- famatinite Cu3SbS4 (space group I-42m), Si substituting for S, 1 in 16: r²SCAN ΔE_sub 1.9 eV
- Ag₂CdSiS₄ (space group Pmn2₁), Hf_Cd center, 1 in 4: r²SCAN+D3(BJ) (remark: doubtful: it includes the strain energy of another functional's geometry) ΔE_sub 0.8 eV